Computed values

r2SCAN+U predicts that Rb₃AcNp₂O₉ (P3̄m1) has a shortest Np–O distance of 2.01 Å, a shortest Ac–O distance of 2.46 Å and a shortest Rb–O distance of 3.08 Å.